Calculated properties

With LDA, we obtain for MgAl2SnO6 in R32 an energy of formation of -2.77 eV/atom. With PBE, we obtain for In3AsSb2 in Cc (ordered, space group P1, 56% unlike pairs) an energy of formation of -0.15 eV/atom. With r2SCAN+D4, we obtain for Al2SeS in P-6m2 (P-6m2 order with 0% unlike pairs) (remark: doubtful: it includes the strain energy of another functional's geometry) an energy of formation of -0.93 eV/atom. Calculations on AlIn5P6 in P-4m2 with WC (remark: doubtful: it includes the strain energy of another functional's geometry) yield an energy of formation of -0.25 eV/atom. Calculations on BeCd3Zn2S6 in P3m1 with LDA (remark: doubtful: it includes the strain energy of another functional's geometry) yield an energy of formation of -0.75 eV/atom. With LDA, we obtain for ordered Ge0.5Si0.5O2 in P2_1 (remark: doubtful: it includes the strain energy of another functional's geometry) an energy of formation of -2.41 eV/atom. In the lab, HfN (Fm-3m) shows a formation enthalpy of -88.2 kcal/mol (B1, 298 K). With RPBE, we obtain for rock-salt HfN in Fm-3m an energy of formation of -1.74 eV/atom. Calculations on ordered Ta0.5Nb0.5P in Imm2 with PBE yield an energy of formation of -0.99 eV/atom.